crystal, system, theory, remark, "G_rel of the product complex (25 °C, reference: infinitely separated reactants) [kJ mol⁻¹]"
the aqueous cleavage of the Si-O bond of Si(OSiH3)(OH)2-OH (a cluster model of SiO2) by HF2⁻, "3 further explicit waters, etchant at 1 mol/L, associative path", ωB97M-V/SMD//B3LYP-D4, this method missed its lab check, 0.8
neutral hydrolysis of the Si–O bond in the Al silicate model cluster Si(OH)₃-OAl(OH)₂(H₂O) in water, "3 further explicit waters, in pure water, associative path", LC-ωPBE-D3(BJ)/SMD//B3LYP-D4, "this method missed its lab check; includes the metal's uptake of water; the metal may hold too few waters; forms with a further bridge, which can be much lower, were left out", 10.9
reaction of the HF₂⁻ anion with In(OH)₂(H₂O)–PH₂ (model compound for InP) that cleaves the In–P linkage in water, "3 further explicit waters, etchant at 1 mol/L, a path on which the metal first binds the new group", ωB97M-V/C-PCM//B3LYP-D4, this method missed its lab check; includes the metal's uptake of water; the metal may hold too few waters, -24.4
reaction of the HF₂⁻ anion with SiF₃–OSiH₃ (model compound for SiO₂) that cleaves the Si–O linkage in water, "3 further explicit waters, etchant at 1 mol/L, associative path", ωB97M-V/C-PCM//B3LYP-D4, this method missed its lab check, -39.0